Calculated properties

| formula | symmetry | system | method | result | measured |
|---|---|---|---|---|---|
| perovskite LaRhO3 | - | gap: HSE06, wavelength: 589, thickness: 500 | r2SCAN with independent particles and HSE06's gap | polarization anisotropy of the absorption onset 0.09 eV; α at λ = 589 nm 0.00 per μm; photovoltaic efficiency limit for an absorber thickness of 500 nm 14.8 %; independent-particle electronic dielectric constant 7.44 | - |
| NbI2Br3 | Pmmn | - | HSE06+D3 | heat of formation -0.64 eV atom⁻¹ | - |
| Mn4CrS5 | I-4 | - | r2SCAN+rVV10 | mass per unit volume 3.48 g/cm³; ΔE vs. competing phases 83 meV atom⁻¹; cohesive energy Ec 4.28 eV atom⁻¹ | - |
| (PCl3)(POBr3) | P-1, triclinic | - | r2SCAN+D4 | mean atomic volume 28.9 Å³/atom | - |
| Rb2TiTeS2 | C2/m, monoclinic | - | HSEsol | mean atomic volume 32.1 Å³/atom | - |
| Ce2Co3Ga | R-3m, rhombohedral | - | PBE | magnetic moment per atom 0.00 Bohr magnetons per atom | - |
| NiCr2O4 | I41/amd, tetragonal | double counting: following, kelvin: 600 | PBEsol+DMFT at 600 K, paramagnetic | paramagnetic DFT+DMFT gap 2.5 eV; largest persistent on-site moment along one axis in the paramagnetic DMFT solution 2.9 μB; largest unscreened (instantaneous) local moment along one axis within DMFT 3.06 μB | NiCr2O4 (spinel, Fd-3m): optical gap = 1.8 eV (ceramic, 298 K, direct-transition plot, UV-Vis absorption) |
| Rb4MoO4(O2) | C2, monoclinic | - | r²SCAN | heat of formation -1.80 eV atom⁻¹ | - |
| TlLaF6 | Pmn21, orthorhombic | - | r²SCAN | shear modulus of elasticity 38 GPa; Young's modulus E 99 GPa | - |
| Ba2TaO3(BO3) | P-1 | - | r²SCAN | magnetic moment per atom 0.00 Bohr magnetons per atom | - |
| CoRuCl6 | C2 | - | r2SCAN+U | theoretical bandgap energy 0.13 eV | - |
| Zr2Ga3 | Fdd2, orthorhombic | - | r²SCAN | theoretical bandgap energy 0.00 eV | - |